Simulation summary

With r²SCAN with HSE06 band edges + a polaron self-interaction correction, we obtain for a Cu-on-B substitution in c-BAs (under the most favourable growth conditions for the dopant, Δμ_Cu = -0.09 eV and Δμ_B = -0.24 eV relative to the elemental phases) (remark: not checked against measurements) a defect formation energy ΔH_D,q (q = -1, E_F = E_V) of 2.88 eV and a defect formation energy with E_F halfway between the VBM and CBM of 1.97 eV.
With r²SCAN with HSE06 band edges, we obtain for Ti(i) in zinc-blende GaP (dopant-favourable growth limit, μ_Ti − μ_Ti(elemental) = -1.6 eV) (remark: a lower state may be missing; an unsure finite-size correction; not checked against measurements) a defect formation energy ΔH_D,q (q = +3, E_F = E_V) of 1.43 eV.
With r²SCAN with HSE06 band edges, we obtain for Ta on Zr's site in ZrO2 [Pca21] (in the growth that favours it most, with chemical potentials relative to the elements of -0.09 eV for Ta and -2.61 eV for Zr) (remark: not checked against measurements) a defect formation energy ΔH_D,q (q = +1, E_F = E_V) of -3.86 eV, a defect formation energy ΔH_D,q (q = 0, E_F = E_V) of 0.79 eV, a defect formation energy ΔH_D,q (q = -1, E_F = E_V) of 5.68 eV and a defect formation energy with E_F halfway between the VBM and CBM of -1.11 eV.
With r²SCAN with HSE06 band edges, we obtain for As(i) in zinc-blende GeSi (dopant-favourable growth limit, μ_As − μ_As(elemental) = -0.24 eV) (remark: a lower state may be missing; not checked against measurements) a defect formation energy ΔH_D,q (q = +1, E_F = E_V) of 3.78 eV, a defect formation energy ΔH_D,q (q = 0, E_F = E_V) of 4.25 eV, a defect formation energy ΔH_D,q (q = -1, E_F = E_V) of 4.98 eV, a defect formation energy ΔH_D,q (q = -2, E_F = E_V) of 6.71 eV, a defect formation energy ΔH_D,q (q = -3, E_F = E_V) of 7.94 eV and a defect formation energy with E_F halfway between the VBM and CBM of 4.25 eV.
Calculations on Zn(Li) in ferroelectric LiNbO3 [No. 161] (μ_Zn = 0 eV and μ_Li = 0 eV, referenced to the elements) with r²SCAN with HSE06 band edges (remark: not checked against measurements) yield a defect formation energy ΔH_D,q (q = +1, E_F = E_V) of -1.66 eV and a defect formation energy with E_F halfway between the VBM and CBM of 0.86 eV.
Calculations on Si(i) in ScAl7N8 [No. 8] (ordered alloy, under the most favorable growth conditions for the defect, Δμ_Si = 0 eV relative to the elemental phase) with r²SCAN with HSE06 band edges (remark: a lower state may be missing; an unsure finite-size correction; not checked against measurements) yield a defect formation energy ΔH_D,q (q = +2, E_F = E_V) of 0.26 eV.
Calculations on interstitial Ar in ZrSiO4 [I41/amd] (in the growth that favours it most, with chemical potentials relative to the elements of 0 eV for Ar) with r²SCAN with HSE06 band edges (remark: a lower state may be missing; not checked against measurements) yield a defect formation energy ΔH_D,q (q = +1, E_F = E_V) of 6.24 eV, a defect formation energy ΔH_D,q (q = 0, E_F = E_V) of 7.51 eV and a defect formation energy with E_F halfway between the VBM and CBM of 7.51 eV.
Calculations on F(i) in rutile SnO2 [No. 136] (Δμ_i = 0 for all elements, relative to the elemental phases) with DFT-HSE06 (remark: a lower state may be missing; not checked against measurements) yield a defect formation energy ΔH_D,q (q = -1, E_F = E_V) of 3.38 eV.
With DFT-HSE06, we obtain for interstitial Si in wurtzite BeO [P63mc] (with the pure elements as reservoirs) (remark: a lower state may be missing; not converged with the cell's size; not checked against measurements) a defect formation energy ΔH_D,q (q = -4, E_F = E_V) of 41.28 eV.
Calculations on Zr(Hf) in CdI2-type HfS2 (optimal growth conditions for doping, Zr at -4.66 eV and Hf at -4.68 eV on a chemical-potential scale where the pure elements are 0) with r²SCAN+rVV10 with HSE06 band edges (remark: not checked against measurements) yield a defect formation energy ΔH_D,q (q = 0, E_F = E_V) of 0.01 eV and a defect formation energy with E_F halfway between the VBM and CBM of 0.01 eV.
With r²SCAN with HSE06 band edges, we obtain for Sn on Al's site in InAl7N8 [Cm] (an ordered alloy, on the 2a site with 4 N neighbours at a mean 1.91 Å, with chemical potentials relative to the elements of 0 eV for Sn and -3.06 eV for Al) (remark: not checked against measurements) a defect formation energy ΔH_D,q (q = +1, E_F = E_V) of -1.71 eV, a defect formation energy ΔH_D,q (q = -1, E_F = E_V) of 6.44 eV and a defect formation energy with E_F halfway between the VBM and CBM of 0.55 eV.
Calculations on Ga(Sn) in α-SnO (optimal growth conditions for doping, Ga at -0.97 eV and Sn at 0 eV on a chemical-potential scale where the pure elements are 0) with r²SCAN+rVV10 with HSE06 band edges + a hydrogenic model with r²SCAN's band mass (remark: an unsure finite-size correction; not checked against measurements) yield a defect formation energy ΔH_D,q (q = 0, E_F = E_V) of 1.51 eV.
Calculations on Sb(Al) in YAl3N4 [No. 8] (ordered alloy, substitution at a 2a site surrounded by 4 nitrogen atoms on average 1.96 Å away, grown to best favour this substitution, with antimony and aluminum chemical potentials of 0 and -2.23 eV referenced to the pure elements) with r²SCAN with HSE06 band edges (remark: a lower state may be missing; the host itself is unstable; the chemical potentials are unsure; not checked against measurements) yield a defect formation energy ΔH_D,q (q = -3, E_F = E_V) of 12.37 eV.
Calculations on Ru(i) in 2H-WSe2 (Δμ_i = 0 for all elements, relative to the elemental phases) with DFT-HSE06 (remark: a lower state may be missing; a hybrid suits this metal reservoir poorly; not checked against measurements) yield a defect formation energy ΔH_D,q (q = -2, E_F = E_V) of 5.88 eV.
Calculations on Si(Al) in alpha-AlF3 (optimal growth conditions for doping, Si at 0 eV and Al at -2.8 eV on a chemical-potential scale where the pure elements are 0) with r²SCAN with HSE06 band edges (remark: not checked against measurements) yield a defect formation energy ΔH_D,q (q = +1, E_F = E_V) of -5.58 eV, a defect formation energy ΔH_D,q (q = 0, E_F = E_V) of 3.82 eV, a defect formation energy ΔH_D,q (q = -1, E_F = E_V) of 12.01 eV and a defect formation energy with E_F halfway between the VBM and CBM of -0.32 eV.
Calculations on B on Mo's site in 2H-MoS2 [P63/mmc] (in the growth that favours it most, with chemical potentials relative to the elements of -0.75 eV for B and -2.38 eV for Mo) with r²SCAN+rVV10 with HSE06 band edges (remark: an unsure finite-size correction; not checked against measurements) yield a defect formation energy ΔH_D,q (q = -3, E_F = E_V) of 6.89 eV.
Calculations on Cd(Si) in GeSi3 [No. 115] (at the 2g position of the ordered alloy, a site surrounded by 2 Si and 2 Ge atoms at 2.38 Å on average, under growth where the defect forms most readily, with Cd and Si chemical potentials of 0 and 0 eV relative to their elemental values) with r²SCAN with HSE06 band edges (remark: not checked against measurements) yield a defect formation energy ΔH_D,q (q = -1, E_F = E_V) of 2.76 eV, a defect formation energy ΔH_D,q (q = -2, E_F = E_V) of 3.58 eV and a defect formation energy with E_F halfway between the VBM and CBM of 2.30 eV.
Calculations on interstitial Si in CuAu-ordered GaAlAs2 [P-4m2] (an ordered alloy, in the growth that favours it most, with chemical potentials relative to the elements of 0 eV for Si) with r²SCAN with HSE06 band edges (remark: a lower state may be missing; the guest may have taken a host atom's site; an unsure finite-size correction; not checked against measurements) yield a defect formation energy ΔH_D,q (q = +4, E_F = E_V) of 1.88 eV.
With r²SCAN+rVV10 with HSE06 band edges, we obtain for B(Te) in 2H-MoTe2 [No. 194] (optimal growth conditions for doping, B at -0.3 eV and Te at -0.07 eV on a chemical-potential scale where the pure elements are 0) (remark: not checked against measurements) a defect formation energy ΔH_D,q (q = 0, E_F = E_V) of 2.87 eV, a defect formation energy ΔH_D,q (q = -1, E_F = E_V) of 3.31 eV and a defect formation energy with E_F halfway between the VBM and CBM of 2.71 eV.
Calculations on Ti on C's site in 4H-SiC [P63mc] (on the 2b site with 4 Si neighbours at a mean 1.88 Å, in the growth that favours it most, with chemical potentials relative to the elements of -1.56 eV for Ti and -0.54 eV for C) with r²SCAN with HSE06 band edges (remark: not converged with the cell's size; the defect may not keep this charge in a larger cell; an unsure finite-size correction; not checked against measurements) yield a defect formation energy ΔH_D,q (q = +4, E_F = E_V) of 4.47 eV.
With r²SCAN with HSE06 band edges, we obtain for Nb(Ta) in B-Ta2O5 [No. 15] (optimal growth conditions for doping, Nb at -1.08 eV and Ta at -1.69 eV on a chemical-potential scale where the pure elements are 0) (remark: not checked against measurements) a defect formation energy ΔH_D,q (q = 0, E_F = E_V) of 0.11 eV, a defect formation energy ΔH_D,q (q = -1, E_F = E_V) of 4.40 eV and a defect formation energy with E_F halfway between the VBM and CBM of 0.11 eV.
Calculations on Si(O) in cubic perovskite SrTiO3 (optimal growth conditions for doping, Si at -0.59 eV and O at -5.03 eV on a chemical-potential scale where the pure elements are 0) with r²SCAN with HSE06 band edges (remark: the perfect host is probably unstable at 0 K; not checked against measurements) yield a defect formation energy ΔH_D,q (q = +4, E_F = E_V) of -7.47 eV and a defect formation energy ΔH_D,q (q = +2, E_F = E_V) of -1.02 eV.
Calculations on In(Pb) in tetragonal PbTiO3 (optimal growth conditions for doping, In at -0.59 eV and Pb at 0 eV on a chemical-potential scale where the pure elements are 0) with r²SCAN with HSE06 band edges (remark: not checked against measurements) yield a defect formation energy ΔH_D,q (q = +1, E_F = E_V) of -0.62 eV, a defect formation energy ΔH_D,q (q = 0, E_F = E_V) of 1.52 eV, a defect formation energy ΔH_D,q (q = -1, E_F = E_V) of 3.46 eV and a defect formation energy with E_F halfway between the VBM and CBM of 0.91 eV.
Calculations on Ar(i) in ferroelectric LiTaO3 (dopant-favourable growth limit, μ_Ar − μ_Ar(elemental) = 0 eV) with r²SCAN with HSE06 band edges (remark: a lower state may be missing; the guest may have taken a host atom's site; an unsure finite-size correction; not checked against measurements) yield a defect formation energy ΔH_D,q (q = +4, E_F = E_V) of -1.00 eV.
Calculations on Y(Zr) in orthorhombic PbZrO3 (optimal growth conditions for doping, Y at -8.3 eV and Zr at -9.04 eV on a chemical-potential scale where the pure elements are 0) with r²SCAN with HSE06 band edges (remark: not checked against measurements) yield a defect formation energy ΔH_D,q (q = -1, E_F = E_V) of 2.07 eV and a defect formation energy with E_F halfway between the VBM and CBM of 0.14 eV.
With r²SCAN with HSE06 band edges, we obtain for Sn(Ta) in anosovite-type Ta3N5 (occupying 8f with 6 N neighbours averaging 2.09 Å, Sn at 0 eV and Ta at -1.68 eV relative to the elemental phases) (remark: not checked against measurements) a defect formation energy ΔH_D,q (q = +3, E_F = E_V) of 2.88 eV, a defect formation energy ΔH_D,q (q = +2, E_F = E_V) of 3.78 eV, a defect formation energy ΔH_D,q (q = -1, E_F = E_V) of 4.71 eV and a defect formation energy with E_F halfway between the VBM and CBM of 3.58 eV.
Calculations on Re on Ti's site in anatase TiO2 [I41/amd] (in the growth that favours it most, with chemical potentials relative to the elements of 0 eV for Re and -5.07 eV for Ti) with r²SCAN with HSE06 band edges (remark: not checked against measurements) yield a defect formation energy ΔH_D,q (q = +3, E_F = E_V) of -7.22 eV, a defect formation energy ΔH_D,q (q = +2, E_F = E_V) of -4.94 eV, a defect formation energy ΔH_D,q (q = +1, E_F = E_V) of -2.30 eV, a defect formation energy ΔH_D,q (q = 0, E_F = E_V) of 0.63 eV, a defect formation energy ΔH_D,q (q = -1, E_F = E_V) of 4.66 eV and a defect formation energy with E_F halfway between the VBM and CBM of -1.77 eV.
With r²SCAN with HSE06 band edges, we obtain for S(C) in diamond (C) (optimal growth conditions for doping, S at 0 eV and C at 0.12 eV on a chemical-potential scale where the pure elements are 0) (remark: not checked against measurements) a defect formation energy ΔH_D,q (q = +1, E_F = E_V) of 7.41 eV, a defect formation energy ΔH_D,q (q = 0, E_F = E_V) of 11.13 eV, a defect formation energy ΔH_D,q (q = -1, E_F = E_V) of 16.09 eV and a defect formation energy with E_F halfway between the VBM and CBM of 10.06 eV.
Calculations on Sr(In) in ZB InP (optimal growth conditions for doping, Sr at -2.46 eV and In at -0.47 eV on a chemical-potential scale where the pure elements are 0) with r²SCAN+rVV10 with HSE06 band edges + a polaron self-interaction correction (remark: not checked against measurements) yield a defect formation energy ΔH_D,q (q = 0, E_F = E_V) of 2.55 eV.
With r²SCAN with HSE06 band edges + a hydrogenic model with r²SCAN's band mass, we obtain for interstitial Ag in wurtzite GaN [P63mc] (in the growth that favours it most, with chemical potentials relative to the elements of 0 eV for Ag) (remark: a lower state may be missing; not checked against measurements) a defect formation energy ΔH_D,q (q = 0, E_F = E_V) of 8.23 eV.
Calculations on Si on O's site in HfZrO4 [P-1] (an ordered alloy, on the 2i site with 1 Hf + 2 Zr + 1 O neighbours at a mean 2.20 Å, in the growth that favours it most, with chemical potentials relative to the elements of -0.02 eV for Si and -4.64 eV for O) with r²SCAN with HSE06 band edges (remark: an unsure finite-size correction; not checked against measurements) yield a defect formation energy ΔH_D,q (q = +6, E_F = E_V) of -14.57 eV, a defect formation energy ΔH_D,q (q = +5, E_F = E_V) of -11.54 eV, a defect formation energy ΔH_D,q (q = +4, E_F = E_V) of -9.60 eV and a defect formation energy with E_F halfway between the VBM and CBM of 1.16 eV.
With r²SCAN with HSE06 band edges, we obtain for Cr(Mg) in rock-salt MgO (optimal growth conditions for doping, Cr at 0 eV and Mg at -1.74 eV on a chemical-potential scale where the pure elements are 0) (remark: not checked against measurements) a defect formation energy ΔH_D,q (q = +2, E_F = E_V) of -4.56 eV, a defect formation energy ΔH_D,q (q = +1, E_F = E_V) of -3.58 eV, a defect formation energy ΔH_D,q (q = 0, E_F = E_V) of 1.26 eV, a defect formation energy ΔH_D,q (q = -1, E_F = E_V) of 7.84 eV and a defect formation energy with E_F halfway between the VBM and CBM of -0.31 eV.